Simulation summary

Nb4Li3KO12 (R3) / LDA (remark: doubtful: it includes the strain energy of another functional's geometry) / energy of formation -2.8 eV/atom
InSc3N4 (I4/mmm), neutral In-on-Sc antisite defect (site 1 of 2), supercell size: 40 atoms / r²SCAN / mean outward shift of the defect site's first shell of neighbours 0.053 Å / largest shift of a host atom 0.065 Å
MnLiS2 (R-3m) / MACE-MPA-0 (machine-learned potential) (remark: not the ground state) / energy of formation -0.9 eV/atom
Cd2SeTe (Pmn2_1) / PET-OMat-S (machine-learned potential) / volume 33 Å³/atom
Ga5AsSb4 (R3m), Te substituting for Sb (site 1 of 4), 25% Te / r²SCAN / density of states within about 0.4 eV of the Fermi level 0.263 states/eV per atom
Ta2NbSi6 (C222) / PET-OMAD-S (machine-learned potential) / lowest optical phonon at the zone centre (negative if imaginary) 121.7 cm⁻¹
potassium hexafluorotitanate(10-10) surface (P-3m1), 19.8 Å slab / r2SCANh / calculated band gap 6.5 eV
AlLiSi(001) surface (P4/nmm), 6.6 Å slab / RPBE+D3 / work function 2.9 eV
BiMg2(010) surface (Amm2), 3.5 Å slab / GGA-PBEsol / density of states within about 0.2 eV of the Fermi level 0.275 states/eV per atom
VWN2 (Pmm2) / GGA-PBE / bulk modulus 348 GPa
L11 PdPt, neutral missing Pd atom, supercell size: 32 atoms, chemical potential limit: Pd-rich / PET-OMat-S (machine-learned potential) / defect formation energy 0.9 eV
CuPt-ordered Ga2PAs, neutral Ga-on-As antisite defect, supercell size: 28 atoms / r²SCAN / calculated widest gap near the Fermi level 0.908 eV / calculated gap between filled and empty levels 0.000 eV; vs measured: undoped GaP0.5As0.5 (alloy, F-43m): band gap = 2.05 eV
BiAg4Li8Sb3 (P-43m) / GGA-PBE (remark: doubtful: it includes the strain energy of another functional's geometry) / energy of mixing from Li2AgBi and Li2AgSb in the F-43m structure 1.277 meV/atom
lithium bismuthate(11-20) surface (R-3c), 5.5 Å slab / GGA-PBEsol / ionization energy 7.2 eV
SnGe2N4(010) surface (P2_1/m), 6.4 Å slab / GGA-PBE / calculated band gap 0.6 eV
CoVB2 (I-4m2) / GGA-PBEsol / energy of formation -0.7 eV/atom